clean (0001) surface of cobalt, reaction HfCl4 → HfCl3* + Cl* at a full inhibitor layer of bis(dimethylamino)dimethylsilane (bound by SiMe2(NMe2)2 → SiC6H17N2* + ½ H2; 0.7 per nm²), cell footprint 1.47 nm² by r²SCAN+rVV10 → Bader net atomic charge of the reacting Co at the saddle point 0.06 e, Bader net atomic charge of the reacting Hf at the saddle point 2.07 e, Bader net atomic charge of the reacting Cl at the saddle point -0.60 e
zinc-blende Si₀.₅Ge₀.₅, V_{Ge}–V_{Si}, ordered alloy, q = +1, S = 1/2, near-Cs symmetry by r²SCAN on HSE06 geometries → N↑ − N↓ summed over all Ge atoms 0.39 electrons, N↑ − N↓ summed over all Si atoms 0.61 electrons
a-Ta₂O₅ with a surface OH coverage of 4.7 per nm², reaction O-H* + MoO2Cl2 → O-MoO2Cl* + HCl at a full inhibitor layer of acetic acid (bound by AcOH + OH* → C2H3O2* + H2O; 3.9 per nm²), less one molecule per cell,, 1.27 nm² supercell, gas pressure 10 Pa by transition-state theory on HSE06-D3(BJ)//r²SCAN+rVV10 (remark: not checked against measurements; from a constrained structure, not a true saddle; one patch of a glass that a learned potential made; other bonds change too; the slab has a lower form; with estimated vibrations) → decadic logarithm of the reverse reaction rate constant, k in s⁻¹, at 400 °C 8.4
polar Pca2₁ phase of Hf₀.₅Zr₀.₅O₂ with 12.5 cat.% Ti, relaxed lattice parameters and positions (zero stress), one Hf₁₄Zr₁₄Ti₄O₆₄ SQS, no configurational averaging by r²SCAN (remark: not checked against measurements) → unit-cell edge length a 5.266 Å, lattice constant b 5.009 Å, c 5.054 Å